Computed values

Compound, Space group, Case, Functional, Remark, Formation energy E_f [eV]
Al4Y5La, No. 123, "V_La (q = 0) defect, supercell size: 40 atoms, reference: pure elements", r²SCAN, doubtful, 1.54
Al2Cu4NiTi, No. 47, "Ni_Al (q = 0) defect (next to 2 Al, 8 Cu and 2 Ti), supercell size: 32 atoms, reference: pure elements", HSE, doubtful: it includes the strain energy of another functional's geometry, 0.00
Rh5Ba2Ge4, No. 69, "N_i (q = 0) defect, supercell size: 33 atoms, reference: pure elements", HSE, doubtful: it includes the strain energy of another functional's geometry, 0.53
PdScP, No. 157, "Sc_Pd (q = 0) defect, supercell size: 27 atoms, reference: pure elements", OFR2, doubtful: it includes the strain energy of another functional's geometry, 0.83
RhKCs2Cl6, No. 225, "V_Cl (q = 0) defect, supercell size: 40 atoms, reference: pure elements", PET-OMat-S (machine-learned potential), -, 2.33
HfZr4TiN6, Pm, "neutral N vacancy (next to 2 Hf, 1 Ti and 3 Zr), 24-atom cell, from the pure elements", PET-MAD-S 1.6 (machine-learned potential), -, 3.13
Nb2ZrSnS8, No. 10, "Nb_i (q = 0) defect, supercell size: 24 atoms, reference: pure elements", r²SCAN, doubtful: it includes the strain energy of another functional's geometry, -1.49
SnGe4SiN8, No. 216, "O_i (q = 0) defect, supercell size: 28 atoms, reference: pure elements", GGA-PBEsol, -, 0.41
Y2GeCl2, -, "Cl_Ge (q = 0) defect in a sheet, supercell size: 45 atoms, reference: pure elements", LDA, doubtful: it includes the strain energy of another functional's geometry, -1.68
Sc4Sb3Se, No. 65, "Sc_i (q = 0) defect, supercell size: 32 atoms, reference: pure elements", GGA-PBEsol, -, 2.63
NaMo6Se8, R-3, "neutral Se vacancy (next to 4 Mo), 30-atom cell, from the pure elements", r²SCAN+D3(BJ)-ATM, doubtful: it includes the strain energy of another functional's geometry, 3.13
LuScTa2O8, C2, "neutral Lu interstitial, 24-atom cell, from the pure elements", GGA-PBEsol, -, 2.99
LiRhGa2, Fm-3m, "neutral Rh vacancy, 64-atom cell, from the pure elements", r²SCAN+rVV10+SOC, -, 1.86
Al3Cu4, No. 148, "Cu_Al (q = 0) defect, 28-atom supercell, Al-rich conditions", rev-vdW-DF2, doubtful: it includes the strain energy of another functional's geometry, 0.09
Bi3Mg4Rb, No. 123, "V_Mg (q = 0) defect, supercell size: 32 atoms, reference: pure elements", r²SCAN, doubtful, 1.85
ScGe2, No. 15, "V_Ge (q = 0) defect (site 2 of 3), 48-atom supercell, Ge-rich conditions", MACE-MPA-0 (machine-learned potential), -, 1.14
CoNi3Ge4, Pm, "neutral Co vacancy, 32-atom cell, from the pure elements", GGA-PBEsol, -, 1.15
In7AsSb6, No. 160, "V_Sb (q = 0) defect (site 5 of 6), supercell size: 42 atoms, reference: pure elements", HSE, doubtful: it includes the strain energy of another functional's geometry, 2.84
SnAg6Sb, No. 123, "V_Sb (q = 0) defect, supercell size: 32 atoms, reference: pure elements", WC, doubtful: it includes the strain energy of another functional's geometry, 1.51
Pt2IrTi, No. 123, "V_Ir (q = 0) defect, supercell size: 32 atoms, reference: pure elements", r²SCAN-L, doubtful: it includes the strain energy of another functional's geometry, 1.39
Sn2Pb2SSe3, No. 166, "V_Sn (q = 0) defect, supercell size: 32 atoms, reference: pure elements", AM05, doubtful: it includes the strain energy of another functional's geometry, 1.30
Pt2SnNbS8, No. 12, "Sn_i (q = 0) defect, supercell size: 24 atoms, reference: pure elements", rVV10, -, 0.89
Pd4Pt2B, No. 70, "V_Pt (q = 0) defect, supercell size: 28 atoms, reference: pure elements", HSE, doubtful: it includes the strain energy of another functional's geometry, 1.41
Ga3Al3As4Sb2, Pmm2, "neutral Ga-on-Sb antisite (site 2 of 2), 24-atom cell, from the pure elements", PET-OMat-S (machine-learned potential), -, 1.34
SnGe11, P31m, "neutral Ge vacancy (site 5 of 5), 36-atom cell, Ge-rich", GGA-PBEsol, -, 2.19
CaMg2AsSb, P3m1, "neutral Mg interstitial, 45-atom cell, from the pure elements", GGA-PBEsol, -, 1.47
Nb2PtSi2, P4/mbm, "neutral Nb vacancy, 30-atom cell, from the pure elements", HSE, doubtful: it includes the strain energy of another functional's geometry, 1.59
PbFeSr2O6, No. 14, "H_i (q = 0) defect, supercell size: 40 atoms, reference: pure elements", HSE, not the ground state; doubtful: it includes the strain energy of another functional's geometry, -1.21
Sn3PS4F3, R3, "neutral Sn-on-S antisite (site 2 of 2), 33-atom cell, from the pure elements", GGA-PBEsol, -, 1.81
ZrMnPt2, P4/mmm, "neutral C interstitial, 32-atom cell, from the pure elements", SOGGA, doubtful: it includes the strain energy of another functional's geometry, 1.31
Al2RhRu, No. 225, "V_Rh (q = 0) defect, supercell size: 32 atoms, reference: pure elements", GGA-PBEsol, doubtful, 3.01
Al6Co3RhRu2, No. 6, "V_Co (q = 0) defect (site 2 of 3), supercell size: 36 atoms, reference: pure elements", GGA-PBEsol, -, 1.47